Calculated properties

monoclinic Zn3HgGe2Te8 in No. 5 by MS0 (remark: doubtful: it includes the strain energy of another functional's geometry) -> energy relative to the composition-weighted average of Hg2GeTe4 and Zn2GeTe4 in their I-4 forms -1.448 meV/atom